First-principles data

Crystal; Space group; System; Theory; Remark; Result
ScMgNS; P4/mmm, tetragonal; -; MACE-MPA-0 (machine-learned potential); -; atomic volume 14 A^3/atom
MgCa2AsSb; Cmc2_1, orthorhombic; at p = 2 GPa; DFT-PBEsol; without LO-TO splitting; highest Γ-point phonon frequency 295 cm^-1
Sn2Ge2SSe3; Pm, monoclinic; +1% equibiaxial strain in (001); rVV10; -; frequency of the lowest Γ-point optical mode (negative values denote imaginary frequencies) 26.93 cm^-1
Zn4CdSSe4; I-4m2, tetragonal; -; DFT (LDA); -; computed minimum direct band gap 1.037 eV